Compound  Symmetry  Theory  Remark  Formation energy referenced to the P6222 phases of BeF₂ and ZnF₂ [meV/atom]
BeZn₂F₆  C222  SevenNet-l3i5+D3(BJ) (machine-learned potential)  doubtful: the cell and its end members may not have kept one structure  -1.940